Simulation summary

formula; symmetry; measured; theory; a-axis length [Å]; cell length c [Å]
elemental selenium; #152; a = 4.35, c = 4.95 Å (286 K); DFT-PBEsol; 4.034; 5.129